Simulation summary

formula & space group & system & method & relative volume change [%] \\
\hline
tetragonal SnK$_{2}$GeCl$_{6}$ & P4/mmm, No. 123 & P = 4 GPa & GGA-PBEsol & -10.93 \\
CoAgCu2 & P4/mmm & at 2.5 GPa & GGA-PBE & -1.829 \\
tetragonal Ti$_{2}$SrBaO$_{6}$ & P4/mmm, No. 123 & P = 6 GPa & GGA-PBE & -3.318 \\
rhombohedral AlInCdO$_{4}$ & R3m, No. 160 & P = 6 GPa & GGA-PBE & -3.709 \\
PbZnTe2 & R-3m & at 2 GPa & r²SCAN & -3.606 \\
tetragonal VO$_{2}$ & I4/m, No. 87 & P = 5 GPa & GGA-PBE & -4.573 \\
tetragonal ordered W$_{0.5}$Mo$_{0.5}$O$_{3}$ & P4/nmm, No. 129 & P = 2.5 GPa & r²SCAN & -1.794 \\
tetragonal ordered GaAs$_{0.5}$Sb$_{0.5}$ & P$\bar{4}$m2, No. 115 & P = 0.5 GPa & GGA-PBEsol & -0.884 \\
trigonal ScRhLi$_{2}$O$_{4}$ & P$\bar{3}$m1, No. 164 & P = 5 GPa & GGA-PBEsol & -3.497 \\
Ge2ZrTiO6 & P4/mmm & at 2 GPa & GGA-PBE & -1.190 \\
rhombohedral NiCoMo$_{4}$ & R$\bar{3}$m, No. 166 & P = 6 GPa & GGA-PBE & -3.384 \\
rhombohedral ZnSiPBi & R3m, No. 160 & P = 1 GPa & GGA-PBE & -1.991 \\